DFT results

a-InGaZnO4 (low density, 4.75 g/cc), O atom (bonded to 2 In and 1 Ga; 3.30 Å from the defect) (the higher in coupling of 2 such) at an O vacancy (charge 0; the missing O was bonded to 2 In and 1 Ga; nearest metals In at 1.5 Å, Ga at 1.7 Å, Zn at 2.5 Å, In at 2.7 Å and Ga at 3.0 Å) / LAK on r²SCAN geometries (remark: such values missed their lab check; a learned potential made the glass; includes a lasting rearrangement of the glass) / C_Q(¹⁷O) 4.63 MHz